Computed values

compound  symmetry  system  theory  volume per atom [Å³ per atom]
TiMoN2  P-6  -  DFT-PBEsol  10.2
Al5P3As2  R3m  -1.2% biaxial strain in the (0001) plane  PET-OMat-S (machine-learned potential)  21.5
Na2TiO3 (sodium titanium oxide)  Imm2  -  PET-MAD-S 1.6 (machine-learned potential)  11.6
Bi2Au3NaKCs  R3m  -  PET-OMAD-S (machine-learned potential)  30.1
PbCdSTe  Pmm2  -  DFT-PBEsol  28.9
LaCoH6 (lanthanum cobalt hydride)  R-3m  -0.5% biaxial strain in the (0001) plane  PET-OMat-S (machine-learned potential)  8.4
Cs2CdZrO4 (cesium cadmium zirconium oxide)  I-4  -  DFT (LDA)  20.5
CaSn2Se3 (calcium tin selenide)  Immm  -  DFT (r2SCAN)  27.2
AgSbSe3  Cmcm  -  DFT-PBEsol  23.8
InAl3Sb4 (indium aluminum antimonide)  I-42m  -1% biaxial strain in the (100) plane  PET-OMAD-S (machine-learned potential)  30.0
Ga2Al4N3P3  Cm  -  DFT-PBEsol  15.0
GeSi9C2  Pmm2  +2.4% uniaxial strain along [100]  hybrid DFT (HSE06)  16.7